Compound & Symmetry & System & Method & Remark & Result \\
\hline
CdO & Fm-3m & Ta substituting for Cd, 1 in 16 & N12 & - & density of states N(E) averaged over approximately E$_{F}$ ± 0.4 eV 0.094 states/eV per atom \\
γ-nickel(II) orthosilicate & - & Li-for-Si substitution ($\mathrm{Li_{Si}}$), substituted fraction x = 1/4 & HSE06 & - & theoretical widest gap in the density of states around E$_{F}$ 1.896 eV; theoretical HOMO-LUMO gap 0.000 eV; total magnetization of the cell 13 μ_B; largest single-site spin moment (m$_{max}$) 1.710 μ_B \\
La2Ni4GeP3 & Cmm2 & Se substituting for P (site 3 of 3), 1 in 9 & r²SCAN+SOC & - & density of states N(E) averaged over approximately E$_{F}$ ± 0.4 eV 0.557 states/eV per atom \\
HfV2B6 & P-31m & Ga substituting for B, 1 in 18 & r2SCAN & - & density of states N(E) averaged over approximately E$_{F}$ ± 0.4 eV 0.407 states/eV per atom \\
In$_{2}$BiO$_{5}$ & C2/c & (110) face, 10.0 Å thick layer & HSE06 & doubtful: it includes the strain energy of another functional's geometry & specific surface energy 0.86 J m⁻² \\
CaPd2Ag4 & I4/mmm & neutral Pd-on-Ag antisite, 28-atom cell & r2SCAN & - & density of states N(E) averaged over approximately E$_{F}$ ± 0.4 eV 0.327 states/eV per atom \\
aluminum diboride & P6/mmm & (10$\bar{1}$1) face, 14.2 Å thick layer & HISS & doubtful: it includes the strain energy of another functional's geometry & specific surface energy 1.65 J m⁻² \\
SrAuAl & Pnma & - & r2SCAN & - & ΔH$_{f}$ -0.66 eV/atom \\